Simulation summary

r²SCAN+U gives MgNiPt2O6 (space group Cmmm) a calculated electronic band gap of 1.53 eV.

HSE06 gives strontium platinum oxide (Sr4PtO6) (space group R-3c) a calculated electronic band gap of 3.96 eV.

HSE06 gives Ag3PaCl8 (space group C222) a calculated electronic band gap of 2.65 eV.

r2SCAN predicts that francium chromium sulfide (FrCr3S5) (space group C2/m) has a calculated electronic band gap of 1.20 eV.

r2SCAN gives calcium lanthanum bismuth oxide (CaLa2BiO6) (space group R3) a calculated electronic band gap of 0.52 eV.

HSE06 predicts that potassium thallium molybdenum fluoride (K2TlMoF6) (space group P21/c) has a calculated electronic band gap of 3.71 eV.

r2SCAN predicts that europium gadolinium oxide (EuGd2O4) (space group Fd-3m) has a calculated electronic band gap of 0.75 eV.

HSE06 predicts that potassium terbium dysprosium oxide (K3TbDy2O6) (space group C2/m) (remark: 4f levels left out) has a calculated electronic band gap of 5.51 eV.